{"formula": "tetragonal (P42/nmc) phase of Hf₀.₅Zr₀.₅O₂ doped with Sr on 3.12% of cation sites, with 1.56% of the O sites vacant for charge compensation", "case": "stress-free, Zr₁₆Hf₁₅SrO₆₃ SQS supercell, one configuration", "xc": "r2SCAN+rVV10", "remark": "the tetragonal cell is distorted, and is tetragonal only on average; the atoms moved further after the cell was relaxed, which leaves some stress", "effective coordination number (ECN) of O": 3.3, "mean bond length around O [angstrom]": 2.140}
{"formula": "8-formula-unit CaTiO₃ perovskite supercell with 1 Al substituted for Ti and 1 F for O", "case": "lowest-energy config. found, stress = 0, SG P1, pseudocubic a ≤ b ≤ c, single domain, 0 K, const. strain", "xc": "r2SCAN+rVV10 with PBEsol's Born charges and ε∞", "remark": "this method missed its lab check; the cell is polar, so this may be a frozen ferroelectric's response; r2SCAN+rVV10 overestimates undoped CaTiO3's permittivity", "average static permittivity ⟨ε_s⟩": 155, "ε_a(0)": 107, "zero-frequency dielectric constant for E ∥ b": 165, "static k value in the c direction": 193}
{"formula": "clean (0001) surface of ruthenium", "case": "O atom (bonded to N, and to Ru of the surface) of intact adsorbed N2O, at a coverage of 0.99/nm²", "xc": "r2SCAN+rVV10", "remark": "at best metastable, as a reacted form is lower", "O–N bond length [angstrom]": 1.37, "adsorbate–surface O–Ru bond length [angstrom]": 2.06, "height relative to the topmost heavy atom of the surface before adsorption [angstrom]": 2.0}
{"formula": "HfZrO4", "sg": "Pc", "case": "vacancy of Hf next to a vacancy of O, polar orthorhombic phase, Hf and Zr in alternate (001) planes, charge -2, on the O site with 2 Hf at 2.04 to 2.13 Å and 1 Zr at 2.17 Å, atom: O with 2 Zr at 2.04 to 2.15 Å and 1 Hf at 2.06 Å, 2.4 Å from the defect", "xc": "r2SCAN ΔSCF", "remark": "such values missed their lab check", "O 1s XPS chemical shift vs. the equivalent site in the defect-free crystal [eV]": -1.06, "O 1s core-level binding energy shift relative to the average over O sites in the perfect crystal [eV]": -0.84, "initial-state component of the oxygen 1s XPS chemical shift, referenced to the same crystallographic site in the defect-free host [eV]": -1.02, "core-hole screening component of the oxygen 1s XPS chemical shift vs. the same crystallographic site in the defect-free crystal [eV]": -0.04}
{"formula": "cubic GaAl₃P₄", "sg": "#215", "case": "Mo_{Al}, ordered alloy", "xc": "HSE06", "most positive thermodynamically stable charge state [e]": 1, "lowest stable defect charge state [e]": -1}
{"formula": "rhombohedral YOF", "sg": "R-3m", "case": "Mo on Y's site", "xc": "r²SCAN", "net atomic charge of Mo from Bader analysis, defect charge state -3 [e]": 0.58}
{"formula": "the aqueous reaction H2O2 + SiH(OH)2(SiH3) → H2O + Si(OH)3(SiH3)", "case": "undissociated molecules at 1 mol/L in pure water, no explicit solvent", "xc": "r2SCAN-D4/SMD//B3LYP-D4", "remark": "checked against only a few measurements", "Gibbs free energy of reaction at 25 °C [kJ/mol]": -447.5}
{"formula": "the reaction SiH2I2* → SiHI2* + H* on Si-terminated hexagonal MoSi2(10-11)", "xc": "optB88-vdW//rev-vdW-DF2", "remark": "the same calculation in rev-vdW-DF2 missed its lab check; the saddle is mainly another motion than the bond's breaking; further bonds break past the saddle", "activation barrier relative to the adsorbed reactant [eV]": 0.22, "transition-state energy relative to the gas-phase reactant [eV]": -0.51}
{"formula": "low-density amorphous InGaZnO₄ (4.75 g/cm³)", "case": "O atom (neighbours Ga at 1.80 Å (which has 4 O), In at 2.16 Å (5 O), In at 2.25 Å (4 O); 3.26 Å from the defect) at an O vacancy (charge +1; the missing O was bonded to 1 In and 2 Zn; nearest metals In at 1.9 Å, Zn at 2.4 Å, Zn at 2.7 Å, Ga at 3.2 Å and Ga at 3.4 Å)", "xc": "r²SCAN", "remark": "a learned potential made the glass; this form is never the stable one in HSE06", "s-like net spin within the atom's PAW radius [electrons]": 0.007, "on-site p spin magnetisation within the PAW radius [electrons]": 0.053}
{"formula": "bare tungsten(110)", "case": "reaction Hf(NEtMe)4 → C12H31HfN4* + H* (by C-H scission; Hf(NEtMe)4 = tetrakis(ethylmethylamido)hafnium) at a full inhibitor layer of pyridine (bound by pyridine → C5H4N* + ½ H2; 4.7 per nm²), less one molecule per cell,, 1.48 nm² surface unit cell, gas-phase pressure of 10 Pa", "xc": "transition-state theory on optB88-vdW//r2SCAN+rVV10", "remark": "not checked against measurements; the inhibitors move aside, over an unknown barrier; with estimated vibrations", "Arrhenius activation energy referenced to the adsorbed state at 250 °C [eV]": 1.46, "log10 of the rate constant from the adsorbed state in s⁻¹ at 250 °C": -4.7, "log10 of the back-reaction rate constant in s⁻¹ at 250 °C": 3.7, "log10 of the fraction of impinging molecules that react at 250 °C": -15.1}
{"formula": "8-formula-unit SrHfO₃ perovskite supercell with 1 Mg substituted for Hf and 2 La for Sr", "case": "most stable configuration found, fully relaxed cell, P1 symmetry", "xc": "PBEsol", "remark": "not checked against measurements", "lowest non-acoustic phonon frequency at the gamma point (40-atom cell, LO-TO splitting omitted) [cm⁻¹]": 62, "highest Γ-point optical phonon frequency (40-atom cell, without LO-TO splitting) [cm⁻¹]": 793}
{"formula": "amorphous In-Ga oxide (In:Ga = 1:5)", "case": "Ga atom (bonded to 5 O at 1.84 to 2.05 Å), defect-free, quenched sample 2", "xc": "r2SCAN with semicore states", "remark": "such values missed their lab check; a learned potential made the glass", "⁷¹Ga quadrupolar coupling constant C_Q [MHz]": 19.9}
{"formula": "wz-ZnO with a cation-site Ca concentration of 25%", "case": "(0001) film, in-plane biaxial strain +1%, a single quasi-random Zn₃₆Ca₁₂O₄₈ configuration", "xc": "r²SCAN", "remark": "not checked against measurements", "longitudinal wave velocity along the c axis at constant electric displacement [km/s]": 5.88}
{"formula": "chlorinated m-HfO₂(-111) with 9.2 Cl/nm²", "case": "reaction Hf(OCH3)* + 3 Cl* → Hf vacancy + HfCl3(OCH3)(g) at a top Hf atom (originally bonded to 4 O and 3 Cl), periodic surface cell, 1.31 nm² in area", "xc": "HSE06-D3(BJ)//r2SCAN+rVV10", "remark": "not checked against measurements; includes the strain of a crowded layer; may include a rearrangement of the surface", "energy change on desorption of the etch product [eV]": 2.36}
{"formula": "LiF surface with (100) orientation", "case": "reaction LiCl* → Li vacancy + LiCl(g) at a top Li atom (originally bonded to 5 F), periodic surface cell, 1.18 nm² in area", "xc": "HSE06-D3(BJ)//r2SCAN+rVV10", "remark": "not checked against measurements", "energy change on desorption of the etch product [eV]": 3.71}
{"formula": "amorphous indium zinc oxide with an atomic In:Zn ratio of 5:1", "case": "O atom (bonded to 3 In and 1 Zn; 3.58 Å from the defect) at interstitial H (charge -1; as a hydroxyl; nearest metals Zn at 2.5 Å, In at 2.6 Å, In at 2.8 Å, In at 2.9 Å and In at 2.9 Å)", "xc": "r²SCAN", "remark": "not checked against measurements; a learned potential made the glass; it may ionize in a larger cell; metals trap two of the electrons, and in HSE06 such forms are almost never as stable as charge +1; includes a lasting rearrangement of the glass; without the cell's charged background, about 0.2 eV higher per unit of positive charge; with the core hole its sign may differ", "initial-state O 1s core-level shift (CLS) from the mean O binding energy in the defect-free film [eV]": -0.07, "ΔE_B(O 1s, initial state) with respect to the same site in the defect-free cell [eV]": -0.25}